Simulation summary

Au₂Nb (space group No. 139), Nb_Au[0], 27-atom cell, Nb-rich by DFT (r2SCAN) => energy of formation -0.10 eV